Simulation summary

Within DFT-PBE, a sheet of HfZrS2Se2 (remark: doubtful) is found to have an ionization potential of 5.85 eV.

Within DFT-PBE, hexagonal BaVSe3 [P63/mmc] (+2% biaxial strain in the (0001) plane) is found to have an electronic density of states near the Fermi level (within about 0.2 eV) of 0.831 states/eV per atom, a spin polarization around the Fermi energy of 76.17 %, an E(ε) − E(0) of 4.856 meV/atom and an average in-plane stress (σ$_{xx}$ + σ$_{yy}$)/2 (tensile > 0) of 1.491 GPa.

A sheet of GaSe (+4% biaxial strain in its plane) was studied in MACE-MPA-0 (machine-learned potential), where its E(ε) − E(0) equals 25.45 meV/atom and its avg. in-plane σ$_{2D}$ (tension > 0) equals 2.906 N/m.

Within DFT-PBEsol, L12 YTl$_3$ is found to have an enthalpy of formation of -0.30 eV atom⁻¹.

A sheet of SnCuO2 (-0.8% uniaxial strain along a shortest lattice vector) was studied in DFT-PBEsol (remark: doubtful), where its electronic density of states near the Fermi level (within about 0.2 eV) equals 0.246 states/eV per atom.

Within RPBE, a sheet of NaSbSeTe (-1.2% uniaxial strain along a shortest lattice vector) is found to have a conduction band minimum below the vacuum level of 4.15 eV.

Within GLLB-SC, Cd2SSe [P3m1] is found to have a calculated band gap of 1.72 eV.

trigonal SnPtS$_4$ [P$\bar{3}$m1] was studied in PBE+D3(BJ), where its effective mass of electrons equals 0.41 m₀.

orthorhombic iron diboride [Pnma] (ε$_{biax}$ = -1% in the (010) plane) was studied in DFT-PBEsol (remark: without LO-TO splitting), where its ω$_{max}$(Γ) equals 944 cm⁻¹.

NaCl-type tin selenide was studied in DFT-PBEsol (remark: without LO-TO splitting), where its ω$_{max}$(Γ) equals 39 cm⁻¹.

orthorhombic AuBiBr$_4$ [Cmmm] was studied in DFT (LDA), where its effective mass of electrons equals 0.32 m₀.

orthorhombic Sc$_2$InAl$_2$N$_5$ [Immm] (+3% [100] uniaxial strain, lateral dimensions fixed) was studied in DFT-PBEsol, where its hole effective mass (harmonic mean over directions) equals 0.575 m₀, its E(ε) − E(0) equals 12.47 meV/atom and its uniaxial stress σ (positive in tension) equals 12.59 GPa.

Within rev-vdW-DF2, trigonal Sc$_2$Ge$_2$Te$_5$ [P$\bar{3}$m1] is found to have a unit-cell edge length a of 4.169 angstrom, a cell parameter along the c axis of 17.07 angstrom, a density ρ of 5.645 g/cm³, a mean nearest-neighbour distance of 2.916 angstrom, a shortest Ge nearest-neighbour distance of 2.964 angstrom and a longest Ge bond length in the first coordination shell of 2.993 angstrom.

Within GW (G₀W₀@PBE), monoclinic YInAl$_2$N$_4$ [P2/m] is found to have a calculated band gap of 2.11 eV.

tetragonal Th$_2$AsO$_2$I [P4mm] was studied in MACE-MPA-0 (machine-learned potential), where its atomic volume equals 21.1 Å^3/atom.

Within PET-OMat-S (machine-learned potential), Ni3Sn2Bi2 [C2/m] (-1.5% biaxial strain in the (001) plane) is found to have an E(ε) − E(0) of 3.216 meV/atom and an average in-plane stress (σ$_{xx}$ + σ$_{yy}$)/2 (tensile > 0) of -1.798 GPa.